Simulation summary

compound	space group	case	functional	highest power factor over relaxation time (300 K) [×10¹⁰ W/(m K² s)]	highest power factor over relaxation time (600 K) [×10¹⁰ W/(m K² s)]	highest power factor over relaxation time (900 K) [×10¹⁰ W/(m K² s)]
hexagonal LaAgO2 (lanthanum silver oxide)	P63/mmc, no. 194	hole carriers	HSE06 with spin–orbit coupling	34	51	63